First-principles data

Crystal; Symmetry; Case; Method; Calculated band gap [eV]; lab value
SnCSi6; Pmm2; -; WC; 0.00; -
LuNi2B2C; I4/mmm; -; DFT-LDA; 0.00; band gap = 0 eV (a metal, no gap)
CaTl2Br4; C2/m; -; TASK; 5.41; -
TiNBr; #166; -; HSE06+D3(BJ); 1.37; -
CaS; #194; uniaxial strain ε = -0.5% along [11-20]; HSE06 hybrid DFT; 3.63; unstrained CaS (Fm-3m): band gap = 4.41 eV
Cd3MgSeSTe2; #6; -; HSE12; 1.90; -
Sc2O2Se; P-3m1; -3% uniaxial strain along [0001], other dimensions held; DFT-LDA; 1.18; -
Mg2Pd3Sb; P-3m1; -; r2SCAN+D3(BJ)-ATM; 0.00; -